LiRbS2Zn (C2/c) | PBEsol+D3(BJ) | theoretical direct gap Eg,dir 2.615 eV
Sr2MnO2F2 (I4/mmm) | HSE06 (remark: not the ground state) | stiffness matrix element C44 46.52 GPa | Poisson's ratio νH in the Hill approximation 0.258 | polycrystalline longitudinal sound velocity 6.121 km/s | vt (polycrystal) 3.495 km/s | Debye characteristic temperature from elastic data 474.6 K
CGe3 (P-3m1) | GFN1-xTB (tight binding) | electronic density of states near the Fermi level (within about 0.2 eV) 0.141 states/eV per atom | Hill-averaged shear modulus GH 32.15 GPa | modulus of elasticity (Hill average) 86.70 GPa | stiffness matrix element C11 132.1 GPa | stiffness matrix element C12 85.70 GPa | stiffness matrix element C13 56.42 GPa
CaO6SnY2 (R3) | HSE06 | lowest ω_opt(Γ) (< 0 if imaginary) 151.0 cm-1